{"formula": "Al₄Pd₃Ru", "sg": "Im-3m, #229", "xc": "LAK", "remark": "doubtful: it includes the strain energy of another functional's geometry", "energy of mixing from PdAl and RuAl in the Pm-3m structure [meV/atom]": -27.94}